We ran rSCAN on Cs3H2F (Cmmm) and found that its CBM effective mass is 0.51 m0.
When Sr3IrO6 (Fm-3m) is calculated with r2SCAN meta-GGA, the net spin moment is 0.30 μB/atom.
When CaSbO3 (C2/m) (at the lattice parameters of SrSbO3) is calculated with DFT (PBEsol), the directionally averaged hole effective mass (harmonic mean) is 1.103 m0, the G_VRH is 47.02 GPa, the modulus of elasticity (Hill average) is 123.0 GPa, the Poisson's ratio (Voigt–Reuss–Hill average) is 0.308 and the longitudinal sound velocity v_l (polycrystalline) is 5.888 km/s.
When ordered MgSn0.5Si0.5N2 (I-4) ((001) in-plane biaxial strain of -4.5%) is calculated with r2SCAN meta-GGA, the static k value is 8.5.
We ran HSE06 hybrid DFT on HgMg5STe5 (Pmm2) (at the lattice parameters of Cd5HgSTe5) and found that its CBM effective mass is 0.18 m0.
We ran PBEsol+DMFT on Ir3Co (Pm-3m) and found that its largest local d moment surviving at long times in the paramagnet is 0.418 μB, its largest instantaneous d-shell magnetic moment is 1.536 μB and its quasiparticle mass renormalization is 1.218.
When CoPt2 (I4/mmm) (+2% biaxial strain in the (001) plane) is calculated with DFT (PBEsol), the average volume per atom is 13.9 Å³/atom.
We ran HSE06 hybrid DFT on Mg2MnN3 (P-1) (-1% uniaxial strain along [001]) (remark: doubtful: the step to a band edge, which was taken from another method's bands, may not hold here) and found that its calculated VBM–CBM gap is 2.05 eV.